Computed values

PdNi6 [I4/mmm], Au substituting for Pd, 1 in 5; GGA-PBEsol; DOS within ~0.4 eV of EF: 1.502 states/eV per atom; electron spin polarization in an energy window around EF: -63.42 %; total spin moment per cell: 19.67 Bohr magnetons; largest on-site spin moment: 0.683 Bohr magnetons
cubic Co21B6Sn2 [Fm-3m, No. 225], point defect Pt_{Co} (12-fold site), on 1 of 21 sublattice sites; DFT-LDA; DOS within ~0.4 eV of EF: 1.256 states/eV per atom; electron spin polarization in an energy window around EF: -18.93 %; total spin moment per cell: 10.4 Bohr magnetons; largest on-site spin moment: 0.863 Bohr magnetons
orthorhombic MnCoB2 [Pmc21, No. 26]; GGA-PBEsol; DOS within ~0.4 eV of EF: 0.714 states/eV per atom; electron spin polarization in an energy window around EF: -28.81 %; largest on-site spin moment: 1.559 Bohr magnetons
tetragonal Hf4FePt [P4/mcc, No. 124], point defect V_{Pt}×, simulation box of 24 atoms; vdW-DF2; DOS within ~0.4 eV of EF: 1.150 states/eV per atom
hexagonal ZrIrSn [P-62c, No. 190], point defect Mn_{Ir} (10-fold site), on 1 of 12 sublattice sites; vdW-DF-cx; DOS within ~0.4 eV of EF: 0.440 states/eV per atom
tetragonal Ir2PtNiAl4 [P4mm, No. 99], point defect Co_{Ir} (8-fold site), on 1 of 8 sublattice sites; HSE; DOS within ~0.4 eV of EF: 0.190 states/eV per atom
shandite-type Rh3Pb2S2, point defect Sb_{Pb} (6-fold site), on 1 of 8 sublattice sites; optB86b-vdW (remark: doubtful: the average over energy may be far from the value at the Fermi level itself, and can even change the other way); DOS within ~0.4 eV of EF: 0.538 states/eV per atom
rhombohedral Al4Zr2C5 [R-3m, No. 166], point defect Cl_{C} (next to 3 Al and 3 Zr), on 1 of 20 sublattice sites; AM05; DOS within ~0.4 eV of EF: 0.145 states/eV per atom
monoclinic AgTeSe4 [P2/c, No. 13]; r²SCAN; DOS within ~0.4 eV of EF: 0.415 states/eV per atom
AlB2-type ZrB2, point defect Mg_{Zr}, on 1 of 8 sublattice sites; r²SCAN; DOS within ~0.4 eV of EF: 0.131 states/eV per atom
hexagonal Ti4GaSn [P-6m2, No. 187], point defect Ge_{Ga}, on 1 of 6 sublattice sites; HSE; DOS within ~0.4 eV of EF: 0.523 states/eV per atom
WAl5 [P6322], Cr substituting for W, 1 in 6; LAK; DOS within ~0.4 eV of EF: 0.189 states/eV per atom
monoclinic Pt3Cu [C2/m, No. 12], point defect V_{Pt}× (next to 12 Pt), simulation box of 36 atoms; HSE; DOS within ~0.4 eV of EF: 0.618 states/eV per atom
tetragonal MnFePd3Ni3 [P4mm, No. 99]; r²SCAN; DOS within ~0.4 eV of EF: 0.550 states/eV per atom; electron spin polarization in an energy window around EF: -46.27 %; largest on-site spin moment: 3.952 Bohr magnetons
monoclinic Ge5Si2C [Pm, No. 6]; GFN1-xTB (tight binding); DOS within ~0.4 eV of EF: 0.196 states/eV per atom
Sr3Ir4Sn4 [I-42m], neutral Sn-on-Sr antisite, 33-atom cell; GGA-PBEsol; DOS within ~0.4 eV of EF: 0.493 states/eV per atom
Mg2PdZn5 [I4/mmm], Cu substituting for Mg, 1 in 8; r2SCAN+rVV10 (remark: doubtful: the k-mesh, or the interpolation on it, may be too coarse); DOS within ~0.4 eV of EF: 0.254 states/eV per atom
cubic CaAuAgIn [F-43m, No. 216]; HSE; DOS within ~0.4 eV of EF: 0.330 states/eV per atom
Ca2MgZn4Al3 [P-4m2], neutral Zn vacancy (site 1 of 3), 30-atom cell; HSE; DOS within ~0.4 eV of EF: 0.373 states/eV per atom
CdGaBiTe [R3m]; GGA-PBEsol; DOS within ~0.4 eV of EF: 0.066 states/eV per atom
trigonal ZrPtSe2Te2 [P3m1, No. 156], point defect As_{Se} (next to 3 Zr), on 1 of 8 sublattice sites; HSE06+D3(BJ); DOS within ~0.4 eV of EF: 0.153 states/eV per atom
Hf6CuZn5 [C2/m], neutral Hf-on-Zn antisite (site 3 of 3), 24-atom cell; DFT-LDA; DOS within ~0.4 eV of EF: 0.925 states/eV per atom
hexagonal Sc2Ru12P7 [P-6, No. 174]; SG4; DOS within ~0.4 eV of EF: 0.538 states/eV per atom
hexagonal Fe3Co7 [P-6m2, No. 187]; GGA-PBEsol (remark: doubtful); DOS within ~0.4 eV of EF: 1.404 states/eV per atom; electron spin polarization in an energy window around EF: -7.59 %; largest on-site spin moment: 1.620 Bohr magnetons